Calculated properties

HSE06 predicts that a Va_Si-B_C pair in β-silicon carbide (remark: B_C–v_Si(+1) can rearrange into a lower defect; shallow levels aren't counted) has a highest stable charge state of 1 e.